Simulation summary

At the r2SCAN+rVV10 level, chalcopyrite copper aluminum ditelluride shows a theoretical density of 5.31 g/cm^3 and a cohesive energy (E_coh) of 3.62 eV/atom. As measured, CuAlTe2 (I-42d) has a density of 5.5 g/cm³ (chalcopyrite).

At the r2SCAN+rVV10 level, LiCa2IBr2ClF [P-1] shows a G-modulus of 6 GPa and a modulus of elasticity in tension of 17 GPa.

At the r²SCAN level, Cs3Ta2As4O12Cl [P-3] shows a theoretical density of 4.68 g/cm^3 and a cohesive energy (E_coh) of 4.99 eV/atom.

According to HSE, Cd2GeSiAs4 [I-42m] has a computed band gap of 0.0 eV.

At the r2SCAN+rVV10 level, Pt12AlSn8Sb3Te12 [P1] shows a theoretical density of 10.46 g/cm^3, an E_compound − E_competing phases of 17 meV atom⁻¹, a cohesive energy (E_coh) of 4.53 eV/atom and a DOS at the Fermi level of 0.21 per eV per atom.

At the r²SCAN level, In5As3P2 [C2] shows a net magnetic moment μ of 0.0 μB/atom.

At the r2SCAN+rVV10, against HSE06's band edges level, H_i in chalcopyrite BeSiAs2 shows a donor depth below E_c of 0.83 eV, an acceptor ionisation energy (E_A − E_V) of 0.82 eV, an energy separation between the deepest defect level and the nearest band edge of 0.82 eV and an E_f(H_i⁺, E_F = E_VBM) of 1.37 eV.

At the HSE level, RbNa2LiSc4O8 [P63/mmc] shows a computed minimum direct energy gap of 5.98 eV, a computed band gap including spin-orbit coupling of 5.27 eV, a theoretical density of 3.87 g/cm^3 and an E_compound − E_competing phases of 23 meV atom⁻¹.